Simulation summary

solid Fe(C5H3BrI)(C5H5) (C5H3BrI has SMILES Brc1c[cH-]cc1I) (molecular crystal, space group P212121, 4 formula units per primitive cell) was studied in PBE0-D4//rev-vdW-DF2 (remark: the same calculation in rev-vdW-DF2 missed its lab check on differences between like compounds), where its ΔE_sub (static, no vibrations) equals 94.8 kJ/mol, its heat of sublimation at 298 K equals 90.5 kJ/mol and its D4 dispersion correction to the static sublimation energy equals 100.1 kJ/mol.

Within hybrid DFT (HSE06), Beᵢ in sinoite (Si₂N₂O) (in the lowest-lying minimum on its diffusion path) (remark: a rival form or path lies close; not checked against measurements) is found to have a lowest principal value of the force dipole tensor at defect charge q = +2, Fermi level at the top of the valence band (positive when it dilates the crystal) of -10.1 eV, an elastic dipole P_mid (intermediate eigenvalue, positive for outward expansion of the crystal), charge +2, E_F = VBM of -1.5 eV and a highest elastic dipole principal value for the defect with charge +2, Fermi level at the top of the valence band (expansion positive) of 1.0 eV.

An In atom (bonded to 4 O and 1 H; to 5 O without the defect; 2.20 Å from the defect) at an O vacancy holding one H (charge +1; as H on metal; the missing O was bonded to 3 In; nearest metals In at 2.1 Å, In at 2.3 Å, In at 2.4 Å, Zn at 3.1 Å and In at 3.8 Å) in a-In-Zn-O (cation ratio In:Zn = 5:1) was studied in DFT (r2SCAN) (remark: such values missed their lab check, which had only other elements; a learned potential made the glass; the sign means little, as η is near 1), where its C_Q(¹¹⁵In) equals 264 MHz and its EFG asymmetry parameter η equals 0.99.

The band of the Si-O stretch of O bonded to Si and W (mixed with the W-O stretch of O bonded to Si and W; one mode per cell) at the reacting site after the step O-SiMe3* + WF6 → O-WF5* + SiMe3F (earlier: SiMe3(NMe2) binds at O-H and loses NMe2 as HNMe2) on α-cristobalite SiO2(101) with 4.9 single silanols per nm² (1.6 nm² cell) was studied in rev-vdW-DF2 (remark: such values missed their lab check in r2SCAN+rVV10; the product may have lower forms), where its ω_harm equals 996 cm^-1.

Within rev-vdW-DF2, the reaction Ru(C6H6)(chd)* → Ru(cyclo[CCHCHCHCHCH])(chd)* + H* on Al-terminated RuAl(100) precovered with 1.9 CH3CH(CH2)CH3 per nm² (1.61 nm² cell, chd: 1,3-cyclohexadiene) (remark: this method missed its lab check on clean surfaces' barriers; the barrier may be too low, as DFT didn't follow the whole path; any barrier to entering the layer is left out) is found to have a transition-state energy relative to the gas-phase reactant of -0.28 eV.

Within optB88-vdW//rev-vdW-DF2, the reaction AlH3(N(CH3)3)* → AlH2(N(CH3)3)* + H* on Al-terminated Al3Ti(110) precovered with 15.0 F per nm² (A = 1.4 nm²) (remark: the same calculation in rev-vdW-DF2 missed its lab check on clean surfaces' barriers; the layer has a lower arrangement that the search missed; the barrier may be far too high, as the path may not begin at the reactant's lowest pose; the surface itself rearranges; counts from the reactant's rearranged layer; the top may be too high, as its layer is in a higher form than the reactant's; may include a further rebuilding of the surface; any barrier to entering the layer is left out) is found to have a transition-state energy relative to the gas-phase reactant of -0.06 eV.

An O atom (bonded to 3 Ga at 1.83 to 1.99 Å) in amorphous Ga-Zn oxide (Ga:Zn = 5:1) (defect-free, quenched sample 4) was studied in LAK on r²SCAN geometries (remark: such values missed their lab check; a learned potential made the glass), where its ¹⁷O quadrupole coupling C_Q (eQV_zz/h) equals 5.15 MHz.

Within optB88-vdW//rev-vdW-DF2, the splitting of surface-bound SiCl₃I into surface-bound SiCl₃ and one iodine adatom on the nickel/silicon-terminated (010) face of NiSi (b the shortest axis, c the longest) (remark: the same calculation in rev-vdW-DF2 missed its lab check) is found to have an intrinsic activation energy of the surface step, from the adsorbed reactant of 0.30 eV and a transition-state energy relative to the gas-phase reactant of -0.40 eV.

A hydroxyl's O at interstitial H (charge -1; with two electrons trapped on metals) in non-crystalline In–Ga–Zn oxide with [In]:[Ga]:[Zn] = 1:2:1 was studied in HSE06 on r²SCAN geometries (remark: such values missed their lab check; a learned potential made the glass; some sites may ionize in a larger cell; most sites include a lasting rearrangement of the glass; most sites are probably less stable than at charge +1), where its 33-site mean of the magnitude of C_Q = eQV_zz/h for O-17 equals 5.93 MHz, its ¹⁷O C_Q magnitude (min of 33 sites) equals 3.84 MHz, its largest absolute ¹⁷O quadrupole coupling constant C_Q among 33 sites equals 8.31 MHz, its SD (1σ) of abs(C_Q) for ¹⁷O over 33 sites equals 1.07 MHz, its magnitude of the ¹⁷O quadrupole coupling constant C_Q (e²qQ/h), mean of 4 sites bonded to 2 Ga equals 7.24 MHz and its average magnitude of C_Q = e²qQ/h for ¹⁷O over the 5 sites with a bonding environment of 1 Ga and 1 Zn equals 6.57 MHz.

Within B2GP-PLYP-D3(BJ)//ωB97X-D3(BJ), gas-phase DEA of the β-diketonate compound PtF(acac) to PtF⁻ plus a neutral acetylacetonate radical (acac: acetylacetonato) (remark: not checked against measurements) is found to have an E_th (thermochemical, 0 K) of 1.56 eV.

Within DD-r²SCAN, Ga_Si-V_Ge in zinc-blende SiGe (chemically ordered alloy, total spin moment of 1 μ_B in the 0 charge state and 2 μ_B in the -1 charge state) (remark: the same atoms are lower as another defect; the spin is unsure) is found to have a mass-weighted atomic displacement between the relaxed 0 and -1 charge states of 3.42 amu^½ Å and a largest single-atom relaxation between charge states 0 and -1 of 0.22 Å.

Within RPBE, an O vacancy in the near-interface region of SiO₂ on strained Si₀.₅Ge₀.₅(001) (matched to Si) (0.9 Å into the Si0.5Ge0.5 from interface 1, total charge 0, reaction: among the atoms of Si-Si + NH3, a step that breaks N-H and forms Si-H) (remark: one path at one site in one model; not checked against measurements) is found to have an energy of the initial state with respect to the neutral site plus free NH₃ of 0.44 eV and a final-state energy on the reaction path, measured from the unreacted neutral site and isolated NH₃ of 0.34 eV.